[PET-OMat-S (machine-learned potential)] Ta2Cr3CN4 (Amm2): heat of formation = -0.62 eV atom⁻¹
[r²SCAN] Ir3CuAl12 (Pmm2), at 5 GPa: a = 4.331 Å, lattice constant b = 7.616 Å, cell parameter along the c axis = 7.146 Å, ρ_calc = 6.791 g/cm³, mean nearest-neighbour distance = 2.460 Å, minimum first-shell coordination distance d_min of Cu = 2.376 Å